First-principles data

Within r²SCAN, a C substitutional on B (C_B) in cubic BN (charge -1, atom: B with 3 N at 1.54 Å and 1 C at 1.61 Å, 1.6 Å from the defect) is found to have a B Bader charge q (ground state) of 2.11 e and a change in B Bader charge relative to the perfect crystal of -0.08 e.